Computed values

tetragonal MgGa<sub>2</sub>SiN<sub>4</sub> [I-42m]; r²SCAN; net spin moment: 0.00 μ_B/atom
monoclinic Al<sub>72</sub>O<sub>71</sub>N<sub>24</sub>S [Cm]; r²SCAN; net spin moment: 0.00 μ_B/atom
Zn8RhTi7N16 [P1]; r²SCAN (remark: the magnetic order is undecided); net spin moment: 0.03 μ_B/atom
tetragonal Fe<sub>3</sub>Co<sub>2</sub> [I4/mmm]; r²SCAN; net spin moment: 2.47 μ_B/atom
orthorhombic Ca<sub>2</sub>Cu<sub>3</sub>Zn<sub>2</sub> [Cmcm]; r2SCAN+rVV10; net spin moment: 0.00 μ_B/atom
tetragonal Sr<sub>2</sub>V<sub>5</sub>O<sub>9</sub> [P4/mmm]; r²SCAN; net spin moment: 0.01 μ_B/atom
monoclinic LuY<sub>15</sub>Mo<sub>16</sub>O<sub>48</sub> [Cm]; r2SCAN+U; net spin moment: 0.00 μ_B/atom
tetragonal Na<sub>2</sub>HgF<sub>4</sub> [I4<sub>1</sub>/amd]; r2SCAN+rVV10; net spin moment: 0.00 μ_B/atom